First-principles data

With DFT-LDA, we obtain for a V_W^{×} center in tungstenite (tungsten(IV) sulfide) (P6_3/mmc, no. 194) ((0001) biaxial strain ε = +2.4%, 24-atom cell, W-rich limit) (remark: doubtful: it includes the strain energy of another functional's geometry) a defect formation energy of 6.47 eV.
Calculations on a Si_i^{×} center in NiCo2Si6 (I4/mmm, no. 139) (vs. pure elements, 45 atoms/cell) with DFT-LDA (remark: doubtful: it includes the strain energy of another functional's geometry) yield a defect formation energy of 1.81 eV.
With DFT (PBE), we obtain for a V_Sn^{×} center in ordered Sn0.25Ge0.75 (P-4m2, no. 115) (supercell of 32 atoms, under tin-rich conditions) a defect formation energy of 2.13 eV.
With WC, we obtain for a V_O^{×} center (next to 3 Sn) in ordered Sn0.75Si0.25O2 (R-3, no. 148) (vs. pure elements, 24 atoms/cell) (remark: doubtful: it includes the strain energy of another functional's geometry) a defect formation energy of 3.36 eV.
Calculations on a W_i^{×} center in W3TaSe8 (Pmm2, no. 25) (vs. pure elements, 24 atoms/cell) with PET-OMAD-S (machine-learned potential) (remark: doubtful: it includes the strain energy of another functional's geometry) yield a defect formation energy of 2.84 eV.
With DFT (PBEsol), we obtain for a V_Zn^{×} center (site 1 of 2) in ordered Mg0.2Zn0.8O (Imm2, no. 44) (vs. pure elements, 30 atoms/cell) a defect formation energy of 5.74 eV.
With PBE+D3(BJ), we obtain for a Bi_Te^{×} center (site 3 of 3) in BiTe (bismuth monotelluride) (P-3m1, no. 164) (supercell of 36 atoms, under tellurium-rich conditions) (remark: doubtful) a defect formation energy of 1.45 eV.
With MACE-MPA-0 (machine-learned potential), we obtain for a Sb_In^{×} center (site 2 of 3) in Al2In3As2Sb3 (Imm2, no. 44) (vs. pure elements, 30 atoms/cell) a defect formation energy of 1.03 eV.
Calculations on a V_Ga^{×} center (next to 4 As) in ordered GaSb0.5As0.5 (P-4m2, no. 115) (vs. pure elements, 24 atoms/cell) with DFT-LDA yield a defect formation energy of 3.07 eV.
Calculations on an Al_Ga^{×} center (site 1 of 6) in AlGa6As7 (Cm, no. 8) (vs. pure elements, 42 atoms/cell) with SevenNet-l3i5+D3(BJ) (machine-learned potential) yield a defect formation energy of -0.26 eV.
Calculations on a V_N^{×} center in TiHf2CN2 (P-3m1, no. 164) (vs. pure elements, 24 atoms/cell) with DFT-LDA (remark: doubtful: it includes the strain energy of another functional's geometry) yield a defect formation energy of 4.13 eV.
Calculations on a V_O^{×} center (site 1 of 3) in Al2O3 (aluminium oxide) (R3m, no. 160) (supercell of 35 atoms, under oxygen-rich conditions) with DFT-LDA (remark: doubtful: it includes the strain energy of another functional's geometry) yield a defect formation energy of 6.21 eV.
Calculations on a neutral Ga interstitial in Ga2AsBi (R3m) (28-atom cell, from the pure elements) with r2SCAN meta-GGA (remark: doubtful: it includes the strain energy of another functional's geometry) yield a defect formation energy of 2.12 eV.
Calculations on a neutral Sn-on-Ge antisite in SnGeO4 (Pnc2) (24-atom cell, from the pure elements) with SevenNet-l3i5 (machine-learned potential) yield a defect formation energy of -0.08 eV.
Calculations on a neutral Ge vacancy (site 4 of 4) in Ge6TeSe5 (Cm) (36-atom cell, from the pure elements) with PET-OMAD-S (machine-learned potential) yield a defect formation energy of 0.27 eV.
Calculations on a Zn_i^{×} center in ordered Cd0.5Zn0.5O (R3m, no. 160) (vs. pure elements, 28 atoms/cell) with DFT (PBE) yield a defect formation energy of 0.96 eV.